Simulation summary

RbVBr6 in C2/m, No. 12 by LDA -> calculated energy gap 0.00 eV
ordered In0.5Ga0.5S0.25Te0.75 in P3m1, No. 156, under biaxial strain of -1.5% in the (0001) plane by HSE06+D3(BJ) -> calculated minimum direct band gap 1.190 eV, energy difference ΔE with respect to the unstrained lattice 4.127 meV/atom, average in-plane stress (tensile positive) -1.499 GPa
ordered In0.25Ga0.75P0.75Sb0.25 in P3m1, No. 156, external pressure of 3 GPa by r2SCAN -> a 3.990 Å, length of lattice vector c 13.21 Å, density 4.910 g/cm^3, average nearest-neighbour interatomic distance 2.398 Å, min. In–1NN distance 2.486 Å, maximum distance from In to its first-shell neighbors 2.529 Å
TaAl2 in P4/nmm by r2SCAN -> density 7.433 g/cm^3, average nearest-neighbour interatomic distance 2.661 Å, a 3.396 Å, length of lattice vector c 9.098 Å, average first-shell bond length around the Al site 2.737 Å
SrFeOsO6 in P312, No. 149 by SevenNet-0 (machine-learned potential) -> mean atomic volume 14.2 Å3/atom
ordered MgHf0.5Zr0.5N2 in P2/m, No. 10, under biaxial strain of +2.4% in the (010) plane by PBEsol on HSE06 bands with spin–orbit coupling (remark: doubtful) -> direction-averaged μ_e at 300 K 210.3 cm²/Vs, mean μ_e in the strained plane at 300 K 187.8 cm²/Vs, out-of-plane electron mobility at 300 K under in-plane strain 255.4 cm²/Vs, p-type carrier mobility at 300 K (orientational average) 111.4 cm²/Vs, mean μ_p within the strained plane at T = 300 K 58.13 cm²/Vs, 300 K hole mobility in the direction normal to the strained plane 218.1 cm²/Vs
Ni4Au in R-3m, No. 166, external pressure of 4 GPa by HSEsol (remark: doubtful: the cell isn't fully relaxed) -> calculated energy gap 0.00 eV
VW in Fd-3m, No. 227 by PBEsol+DMFT -> largest local d moment surviving at long times in the paramagnet 0.215 Bohr magnetons, maximum equal-time d-shell moment 1.852 Bohr magnetons, quasiparticle mass enhancement factor m*/m_b 1.205
zinc-blende AlAs, external pressure of 3 GPa by PBEsol -> calculated energy gap 1.27 eV [measured: AlAs (cubic, F-43m) at ambient pressure: band gap 2.16 eV (indirect)]
TaIrGe in P-6m2, No. 187 by vdW-DF-cx (remark: doubtful) -> average v_F 4.665 10⁵ m/s
SrCu2SiS4 in I-42m, No. 121, under biaxial strain of +3.6% in the (001) plane by HSE06 -> minimum optical phonon frequency ω_min at the Γ point (imaginary modes negative) 34.45 cm^-1
In5As3Sb2 in R3m by PET-OMAD-S (machine-learned potential) -> mean atomic volume 30.7 Å3/atom